Calculated properties

## orthorhombic ZnC$_2$H$_6$ (space group Pnnm)
the Bethe-Salpeter equation (on r2SCAN's bands) results
binding energy of the lowest singlet exciton by the Bethe-Salpeter equation: 1.589 eV
height of the first bright exciton above the lowest singlet: 413 meV
separation of the lowest singlet from the first that isn't dark: 413 meV
total oscillator strength of the first bright exciton: 5.48 per nm³
best-polarised oscillator strength of the first bright exciton: 16.4 per nm³
height of the lowest singlet exciton above the lowest triplet: 225.2 meV

## Rb2TlBiO3 (space group P213)
r2SCAN+rVV10 results
density: 6.45 g/cm³
energy above competing phases: -22 meV/atom
cohesive energy: 3.52 eV/atom

## alpha-Cs$_2$MoO$_4$
r2SCAN+rVV10 results
net magnetic moment: 0.00 μB per atom

## monoclinic ZnBeSi$_2$O$_6$ (space group C2)
r²SCAN results
shear modulus: 46.2 GPa
Young's modulus: 116 GPa

## rhombohedral Hf$_5$CN$_4$ (space group R$\bar{3}$m)
r²SCAN results
formation energy: -1.75 eV per atom

## CsTl7(TeO3)4 (space group Pc)
r2SCAN+rVV10 results
formation energy: -1.10 eV per atom

## HgZn3Se4 (space group P-43m)
r²SCAN results
net magnetic moment: 0.00 μB per atom

## Cs2RbCl2 (space group R-3m)
rev-vdW-DF2 results
volume: 50.2 Å³ per atom

## orthorhombic Y$_2$BeO$_4$ (space group Pnma)
HSE results
theoretical band gap: 5.77 eV

## Ge2I3Br (space group R-3m)
r2SCAN+rVV10 with independent particles and r2SCAN+rVV10's gap results
electronic permittivity by independent particles: 7.77
spread of the onset of absorption between polarisations: 0.26 eV

## rhombohedral Sc$_2$Se$_3$ (space group R$\bar{3}$)
GGA-PBEsol results
electronic permittivity: 10.34
lowest optical vibration at Γ: 91 cm⁻¹
highest vibration at Γ, with the longitudinal shift: 313 cm⁻¹
largest principal Born charge of Sc: 7.49 e
largest principal refractive index: 3.25

## tetragonal Pt$_5$TlAs (space group P4/mmm)
r²SCAN results
density: 17.78 g/cm³
cohesive energy: 4.94 eV/atom
states at Fermi level: 0.166 per eV per atom

## thortveitite-type Ca2As2O7 (space group C2/m)
r2SCAN with independent particles and G0W0's gap results
electronic permittivity by independent particles: 2.66
Abbe number: 71.5
spread of the onset of absorption between polarisations: 0.70 eV
absorption coefficient at 230 nm: 0.00 per μm

## CsPaO3 (space group Pm-3m)
PBEsol, fully quasi-harmonic results
mean linear thermal expansion at 300 K in the full quasi-harmonic approximation by PBEsol: 7.7 10⁻⁶/K

## monoclinic NaNO$_3$ (space group Cc)
PBEsol, for one domain at 0 K results
size of the longitudinal piezoelectric coefficient d along c: 9.3 pC/N

## trigonal IrTeI (space group P$\bar{3}$m1)
r2SCAN+rVV10 results
theoretical band gap: 0.35 eV